formula, symmetry, case, theory, work function Φ [eV]
Hf2ZrO, Cc, (010) surface, DFT (r2SCAN), 3.68